Calculated properties

trigonal MoWGeSi (P3m1) by DFT-PBEsol -> minimum optical phonon frequency ω<sub>min</sub> at the Γ point (imaginary modes negative) 162.4 1/cm, phonon-limited basal-plane resistivity at room temperature 22.29 μΩ·cm, e-ph resistivity at room temperature (I ∥ c) 10.92 μΩ·cm, EPC constant λ 0.218, electron MFP at room temperature 12.45 nm